Co2GeSi (Pmn21); DFT (PBEsol); total magnetic moment per atom: 0.13 μ_B/atom
tetragonal strontium ruthenium niobium oxide Sr₂RuNbO₆ (I4/m, #87), -3% axial strain in the [110] direction; DFT (PBEsol); total magnetic moment per atom: 0.10 μ_B/atom
CoRu (R-3m); DFT-LDA (remark: not the ground state; doubtful); total magnetic moment per atom: 0.22 μ_B/atom
rhombohedral HgMnSSe (R3m, #160), fixed CdMnSSe cell; DFT-LDA; total magnetic moment per atom: 0.87 μ_B/atom
orthorhombic platinum cobalt nickel boride PtCoNi₂B₂ (Fmm2, #42), fixed FeCoNi₂B₂ cell; rVV10; total magnetic moment per atom: 0.14 μ_B/atom
hexagonal Co₃GePd₃Si₂ (P6̄, #174), ferromagnetically ordered; r2SCAN meta-GGA; total magnetic moment per atom: 0.41 μ_B/atom
rhombohedral manganese zirconium oxide MnZrO₃ (R3̄, #148), uniaxially strained by +1.6% along [11̄00], zero transverse strain; DFT (PBEsol); total magnetic moment per atom: 0.00 μ_B/atom
monoclinic vanadium tin sulfide VSnS₄ (C2/m, #12); DFT-LDA; total magnetic moment per atom: 0.05 μ_B/atom
tetragonal sodium chromium nitride NaCrN₂ (I4̄2d, #122); r2SCAN meta-GGA; total magnetic moment per atom: 0.25 μ_B/atom
BaMnPbBi (Imm2); DFT (PBE); total magnetic moment per atom: 0.01 μ_B/atom
tetragonal hafnium cobalt platinum silicide Hf₂CoPt₃Si₄ (P4̄m2, #115); LAK; total magnetic moment per atom: 0.06 μ_B/atom
NiIn2S4 (Fd-3m), -2.25% uniaxial strain along [111]; r2SCAN meta-GGA; total magnetic moment per atom: 0.29 μ_B/atom
tetragonal Fe₅Co₄Pd intermetallic (P4/mmm, #123), biaxially strained by +1% in the (001) plane; DFT-LDA; total magnetic moment per atom: 2.08 μ_B/atom
orthorhombic MnFe₂Pd₃Ni₆ intermetallic (Pmm2, #25); DFT (PBEsol); total magnetic moment per atom: 1.18 μ_B/atom
trigonal magnesium cadmium copper oxide MgCd₂Cu₃O₆ (P3m1, #156); DFT (PBE); total magnetic moment per atom: 0.02 μ_B/atom
Na4TlVO4 (Pmmn); r2SCAN meta-GGA; total magnetic moment per atom: 0.20 μ_B/atom
orthorhombic potassium sodium iron arsenide KNaFe₄As₄ (Cmmm, #65), ferromagnetically ordered; DFT-LDA; total magnetic moment per atom: 0.27 μ_B/atom
rhombohedral BrNNaTi (R3m, #160), +2% biaxial strain parallel to (112̄0), zero out-of-plane strain; DFT (PBE); total magnetic moment per atom: 0.24 μ_B/atom
tetragonal strontium iron tantalum oxide Sr₂FeTaO₆ (P4/mmm, #123), +2.25% shear, axes [100] and [001]; DFT (PBEsol); total magnetic moment per atom: 0.35 μ_B/atom
Mn3Se2Te (P3m1); DFT (PBEsol); total magnetic moment per atom: 1.57 μ_B/atom
orthorhombic MnCoPtNi intermetallic (Imma, #74), -3% biaxial strain parallel to (001), zero out-of-plane strain; WC; total magnetic moment per atom: 1.06 μ_B/atom
orthorhombic gold iron vanadium fluoride Au₂FeVF₇ (Imma, #74); r2SCAN meta-GGA; total magnetic moment per atom: 0.56 μ_B/atom
Fe3AuZn2 (P-3m1); DFT-LDA; total magnetic moment per atom: 1.15 μ_B/atom
monoclinic MnO₇Sb₂Zn (C2, #5), +0.8% axial strain in the [010] direction; DFT (PBE); total magnetic moment per atom: 0.45 μ_B/atom